With LDA, we obtain for zinc blende ZnO with Mg on 25% of the cation sites (stress-free, one quasi-random Zn36Mg12O48 cell) (remark: not checked against measurements) a ΔE vs. wurtzite (B4) of 19.2 meV per formula unit.
With r2SCAN, we obtain for P on Ag's site in Ag (Fm-3m) (remark: the same calculation in PBEsol missed its lab check) an isotropic elastic dipole (positive for lattice expansion) of -0.9 eV.
Calculations on the reaction Al(acac)* + 2 F* → Al vacancy + AlF2(acac)(g) at a top Al atom (originally bonded to 2 O and 2 F) on amorphous Al2O3 with 7.2×10¹⁴ F atoms/cm² (simulation cell with a 1.11 nm² cross-section parallel to the surface) with rev-vdW-DF2//r2SCAN+rVV10 (remark: not checked against measurements; one patch of a glass that a learned potential made; the surface is metastable, as it has a lower form) yield a desorption energy (E_des) of the etch product of 2.32 eV.
Calculations on the reaction RuO4 → RuO4* (between the inhibitors) at a full inhibitor layer of benzenethiol (bound by PhSH → C6H5S* + ½ H2; 5.4 per nm²), less one molecule per cell, on clean copper (111) surface (1.48 nm² supercell, gas pressure 10 Pa) with transition-state theory on rev-vdW-DF2//r2SCAN+rVV10 (remark: not checked against measurements; from a constrained structure, not a true saddle; the inhibitors move aside, over an unknown barrier; the top may be a constrained point on the way into the layer; with estimated vibrations) yield a log10(k_−1/s⁻¹) for the reverse step at 250 °C of -6.1 and a lg of the reactive collision probability at the surface at 250 °C of -7.1.
Calculations on Br in place of one Ir atom 2.3 Å below the Al/Ir-terminated IrAl(110) surface with rev-vdW-DF2 yield a height h of Br above the top atoms of the bare surface of -1.71 angstrom, a displacement Δr of Br from its nominal lattice site of 0.68 angstrom, a minimum Br–Al interatomic distance of 2.65 angstrom, a minimum Br–Ir interatomic distance of 2.66 angstrom, a Bader effective charge of Br of -0.69 e and a largest atomic displacement in the host lattice of 0.56 angstrom.
With r2SCAN, we obtain for a freestanding 3.06-nm-thick (111)-oriented thin film of titanium mononitride (Fm-3m, #225) (25-atomic-layer slab, Ti termination on both surfaces, 300 K, current ∥ [10-1], atomic-sphere projection) (remark: magnetic here, unlike the bulk, perhaps spuriously) a relative contribution of atomic layer 1 from the top (titanium) to the ballistic conductance of 7.8 %, a relative contribution of atomic layer 2 from the top (nitrogen) to the ballistic conductance of 0.4 %, a relative contribution of atomic layer 3 from the top (titanium) to the ballistic conductance of 3.8 %, a relative contribution of atomic layer 4 from the top (nitrogen) to the ballistic conductance of 0.7 %, a relative contribution of atomic layer 5 from the top (titanium) to the ballistic conductance of 7.9 % and a relative contribution of atomic layer 6 from the top (nitrogen) to the ballistic conductance of 0.9 %.
With r2SCAN+rVV10, we obtain for the initially bare (-111) surface of monoclinic ZrO2 with sulfur replacing 5.3 oxygen atoms per square nanometer (simulation cell with a 1.33 nm² cross-section parallel to the surface) a mean atoms-in-molecules (AIM) charge by Bader partitioning for added S with Zr coordination number 3 of -1.15 e and an average S–Zr bond length of added S bonded to 3 Zr of 2.611 angstrom.
Calculations on subsurface H interstitial at the Si-terminated PtSi(011) surface (axes b < a < c, 1.3 H atoms/nm², most stable site up to 2.37 Å deep) with rev-vdW-DF2 (remark: a host atom moved far off its site) yield a ν_min(H) (lowest of 3 modes, fixed host) of 540 cm-1, a wavenumber ν̃ of the second highest of three localised hydrogen vibrations in a static lattice of 873 cm-1 and a highest of three vibrational eigenfrequencies with only the H atom free to move of 1044 cm-1.